DFT results

We ran PBE on the (001) surface of Ni$_{2}$Cu$_{2}$Al$_{3}$ in C2/m, No. 12 (11.7 Å thick layer) and found that its specific surface energy is 1.73 J/m2.